{"compound": "Cd2Si2AsP3(30-1) slab", "space_group": "C2", "method": "DFT (r2SCAN)", "surface energy σ [J m-2]": 0.77}